Formula & Symmetry & Theory & Result & experiment \\
\hline
Rh$_{6}$ZnP$_{4}$ & P$\bar{6}$m2 & r2SCAN & interband contribution to ε$_{2}$ at 0.5 eV 42; interband contribution to ε$_{2}$ at 0.75 eV 24; interband contribution to ε$_{2}$ at 1 eV 23; interband contribution to ε$_{2}$ at 1.25 eV 25; interband contribution to ε$_{2}$ at 1.5 eV 24; interband contribution to ε$_{2}$ at 2 eV 18 & - \\
CoZn$_{5}$ & Cmmm & r2SCAN & G 41.1 GPa; Young's modulus E 110 GPa; Poisson ratio (ν) 0.34; crystallographic density D$_{x}$ 8.15 g/cm^3; bulk modulus −V(∂P/∂V) 110 GPa; universal elastic anisotropy index 3.1 & - \\
Cs3BiO3 & P213 & r2SCAN + SOC & magnitude of the valence-band spin splitting 0.00 meV; SOC-induced conduction-band spin splitting 0.00 meV & - \\
TlPCl$_{3}$ & P$\bar{1}$ & r2SCAN+rVV10 shifted to the HSE06 gap & optical absorption edge at 10 μm⁻¹ (direct transitions only) 2.08 eV; ideal solar cell efficiency η (thickness L = 0.5 μm, direct absorption) 20.8 % & - \\
Tl2MnSb2S6 & C2/m & r2SCAN+rVV10 & electric field gradient V$_{zz}$ at Sb 2.16 ×10²¹ V/m²; (V$_{xx}$ − V$_{yy}$)/V$_{zz}$ at the Sb site 0.43; Sb quadrupolar coupling constant C$_{Q}$ (absolute value) 28.4 MHz; highest-frequency Sb NQR line 8.24 MHz & - \\
C$_{7}$H$_{7}$FN$_{2}$S & P2$_{1}$/c & r2SCAN+rVV10 & Bader partial charge averaged over C sites 0.25 e; Bader partial charge averaged over H sites 0.25 e; Bader partial charge averaged over N sites -1.31 e; Bader partial charge averaged over S sites -0.15 e; Bader partial charge averaged over F sites -0.69 e & - \\
rhombohedral cadmium sulfite & R-3 & r2SCAN & stiffness coefficient c$_{15}$ 2.2 GPa & - \\
Cs2U3RuO12 & R-3m & r2SCAN & 4d orbital population per Ru atom (occupied states) 5.7; band center ε_4d − E$_{VBM}$ of occupied Ru states -3.70 eV; 2p orbital population per O atom (occupied states) 4.6; band center ε_2p − E$_{VBM}$ of occupied O states -3.60 eV & - \\
K$_{7}$BiO$_{2}$ & Cmmm & r2SCAN + SOC & r2SCAN E$_{g}$ w/ SOC 0.00 eV & - \\
K$_{2}$PmPuO$_{6}$ & Fm$\bar{3}$m & r2SCAN & nearest-neighbour Pu–O distance 2.00 Å; nearest-neighbour Pm–O distance 2.32 Å; nearest-neighbour K–O distance 3.06 Å & - \\
V$_{7}$Au & Pm$\bar{3}$ & r2SCAN & plasma frequency 3.97 eV; rms Fermi velocity ⟨v_F²⟩^(1/2) 2.64 ×10⁵ m/s; ρλ 8.86 ×10⁻¹⁶ Ω m² & - \\
Cs$_{6}$Au$_{2}$HCl$_{3}$ & C2/m & r2SCAN+rVV10 & valence-band separation E$_{v1}$ − E$_{v2}$ 0.69 eV & - \\
Sr$_{3}$LaPt$_{8}$ & R3m & r2SCAN & unscreened free-carrier plasma energy ħω_p 4.13 eV; lowest plasmon energy 11.98 eV; plasmonic quality factor −ε$_{1}$/ε$_{2}$ at 633 nm 0.29; solar energy absorption of an opaque layer 41 %; T$_{vis}$ of a 10 nm film 26 %; spectral width of the indefinite-permittivity range 0.00 eV & - \\
Fe$_{5}$Zn$_{3}$ & Cmmm & r2SCAN & N_3d(E$_{F}$) of Fe in states/(eV·Fe atom) 0.57; N_3d(E$_{F}$) of Zn in states/(eV·Zn atom) 0.011 & - \\
potassium sulfocyanide (KSCN) & Pbcm & r2SCAN & G 10.7 GPa; Young's modulus E 26.9 GPa; Poisson ratio (ν) 0.26; crystallographic density D$_{x}$ 1.92 g/cm^3; bulk modulus −V(∂P/∂V) 18.0 GPa; universal elastic anisotropy index 0.74 & density 1.886 g/cm³ (orthorhombic) \\
CaNiAuSi2 & I-4m2 & r2SCAN & spectral width of the indefinite-permittivity range 0.00 eV; average interband contribution to Im(ε) in the 800–2500 nm range 25 & - \\
ZrTaNi$_{2}$ & Amm2 & r2SCAN & DOS at the Fermi level 0.82 per eV per atom & - \\
LaRhIrSi$_{2}$ & I$\bar{4}$m2 & r2SCAN & DOS at the Fermi level 0.37 per eV per atom & - \\
Ca4Zn2Ga & R-3m & r2SCAN & DOS at the Fermi level 0.66 per eV per atom & - \\
AgInSnSe4 & I-4 & r2SCAN+rVV10 & m*$_{DOS}$ (electrons) 0.14 m_0; N$_{c}$ at 300 K 1.3e+18 per cm³; energy difference between the first and second conduction bands 1.57 eV; effective hole mass 0.80 m_0; DOS effective mass m*$_{DOS}$ (holes) 2.0 m_0; effective density of states in the valence band at 300 K 6.9e+19 per cm³ & - \\
BaAu$_{5}$Ga$_{3}$ & Cmcm & r2SCAN & interband contribution to ε$_{2}$ at 0.5 eV 74; interband contribution to ε$_{2}$ at 0.75 eV 55; interband contribution to ε$_{2}$ at 1 eV 47; interband contribution to ε$_{2}$ at 1.25 eV 40; interband contribution to ε$_{2}$ at 1.5 eV 33; interband contribution to ε$_{2}$ at 2 eV 16 & - \\
KMnTiCl6 & C2/c & r2SCAN+U+rVV10 & Mn quadrupolar coupling constant C$_{Q}$ (absolute value) 4.38 MHz; highest-frequency Mn NQR line 1.27 MHz; electric field gradient V$_{zz}$ at Ti 9.00 ×10²¹ V/m²; (V$_{xx}$ − V$_{yy}$)/V$_{zz}$ at the Ti site 0.21; Ti quadrupolar coupling constant C$_{Q}$ (absolute value) 53.8 MHz; highest-frequency Ti NQR line 11.5 MHz & - \\
Y$_{2}$CoAl$_{3}$ & P6$_{3}$/mmc & r2SCAN & DOS at the Fermi level 0.50 per eV per atom & - \\
Fe$_{4}$Ni$_{5}$ & Immm & r2SCAN & shortest Fe–Fe bond length 2.44 Å; nearest-neighbour Fe–Ni distance 2.44 Å; shortest Ni–Ni bond length 2.46 Å & - \\
MgHf$_{2}$N$_{3}$ & Pnma & r2SCAN & electric field gradient V$_{zz}$ at Mg -0.32 ×10²¹ V/m²; (V$_{xx}$ − V$_{yy}$)/V$_{zz}$ at the Mg site 0.70; Mg quadrupolar coupling constant C$_{Q}$ (absolute value) 1.54 MHz; highest-frequency Mg NQR line 0.430 MHz & - \\
CsRb2NpO5 & Immm & r2SCAN & average volume per atom 20.6 Å^3/atom & - \\
Sr2Zn4SnGe3 & P-4m2 & r2SCAN & Bader partial charge averaged over Sr sites 1.39 e; Bader partial charge averaged over Zn sites 0.03 e; Bader partial charge averaged over Sn sites -0.33 e; Bader partial charge averaged over Ge sites -0.86 e & - \\
Sc$_{2}$CoRu & Fm$\bar{3}$m & r2SCAN & DOS at the Fermi level 0.70 per eV per atom & - \\
Tl$_{2}$Cr$_{2}$TeSe$_{6}$ & C2/m & r2SCAN+rVV10 & μ_Cr 2.94 μB; μ_Te 0.07 μB & - \\
NbVO$_{4}$ & I4$_{1}$md & r2SCAN+U & average volume per atom 11.1 Å^3/atom & - \\
BaMoON$_{2}$ & C222$_{1}$ & r2SCAN & nearest-neighbour Mo–N distance 1.76 Å; nearest-neighbour Mo–O distance 1.94 Å; nearest-neighbour Ba–O distance 2.73 Å & - \\
NiMn2Te2 & Ibam & r2SCAN+rVV10 & 5p orbital population per Te atom (occupied states) 4.8; band center ε_5p − E$_{VBM}$ of occupied Te states -4.34 eV & - \\